crystal & space group & system & theory & result \\
\hline
Sc6Bi2SbSe3 & C2/m & - & DFT-r2SCAN & DOS near EF (about ±0.4 eV) 0.496 states/eV per atom; isotropic shear modulus μ (Hill approximation) 45.20 GPa; aggregate Young's modulus Y (VRH) 112.6 GPa; E_mix (ref. Sc2BiSe and Sc2SbSe, both R-3m) 1.130 meV per atom; Poisson's ratio (Hill) 0.246; longitudinal sound velocity vl (polycrystalline) 4.648 km s⁻¹ \\
CsNa2H2F & Immm & (010) face, 4.6 Å thick film & HISS+SOC & electron affinity (EA) 0.62 eV \\